Simulation summary

* wolframite InTaO4: HSE06 theoretical band-gap energy 5.32 eV
* Y2AuAl6Si4 (R-3m): r2SCAN product of resistivity and electron mean free path along the least favourable axis 211 ×10⁻¹⁶ Ω m²
* Ac6WO12 (R-3): r2SCAN mean Bader basin volume V_Bader of Ac 22.4 Å3, mean Bader basin volume V_Bader of W 9.0 Å3, mean Bader basin volume V_Bader of O 15.9 Å3
* Nb3Sb2Te5 (I-43m): r2SCAN density of states effective mass for electrons 0.88 m_0, conduction band effective density of states Nc at 300 K 2.1e+19 per cm³, ΔE to next CB 0.25 eV, effective mass of holes 1.7 m_0, hole DOS mass mdh 5.2 m_0, effective DOS Nv (T = 300 K) 3e+20 per cm³
* Sc2MgAl (P4/mmm): r2SCAN ε2 at 0.5 eV excluding the intraband (Drude) term 4.8, ε2 at 0.75 eV excluding the intraband (Drude) term 8.2, ε2 at 1 eV excluding the intraband (Drude) term 15, ε2 at 1.25 eV excluding the intraband (Drude) term 25, ε2 at 1.5 eV excluding the intraband (Drude) term 30, ε2 at 2 eV excluding the intraband (Drude) term 23
* Y5PtGa2 (I4/mcm): r2SCAN product of resistivity and electron mean free path along the least favourable axis 44.7 ×10⁻¹⁶ Ω m²
* C28H38Cl2Cu2N2P2PtS2 (P-1): r²SCAN+rVV10 shifted to the HSE06 gap direct absorption edge (α = 1 μm⁻¹) 3.44 eV, theoretical offset of the absorption onset above the band gap 0.10 eV, direct absorption edge (α = 10 μm⁻¹) 3.44 eV, direct absorption coefficient at 589 nm 0.00 per μm, ideal PCE at 0.5 μm absorber thickness (direct transitions only) 1.5 %
* V3(PO4)4 (P21/c): r²SCAN+U mean Bader basin volume V_Bader of V 7.3 Å3, mean Bader basin volume V_Bader of P 2.8 Å3, mean Bader basin volume V_Bader of O 15.6 Å3